Simulation summary

- ZnNi2O4 [Fd-3m]: DFT-r2SCAN mean atomic volume 9.8 Å³/atom
- Y2Ni2Sn [P4/mbm]: DFT-r2SCAN mean atomic volume 19.8 Å³/atom